[r2SCAN+rVV10] freestanding nanosheet of polar Pmn2_1-phase HfO₂ with (100) faces and 8 cation layers, planes indexed using lattice constants 3.4, 5.1, 3.8 Å, after adsorption of 3 H₂O on each face of the 39 Å² cell (remark: not checked against measurements): avg. bond length (cation layer no. 1 from the surface, top/bottom avg.) = 2.110 Å, avg. bond length (cation layer no. 2 from the surface, top/bottom avg.) = 2.134 Å, avg. bond length (cation layer no. 3 from the surface, top/bottom avg.) = 2.130 Å, avg. bond length (cation layer no. 4 from the surface, top/bottom avg.) = 2.128 Å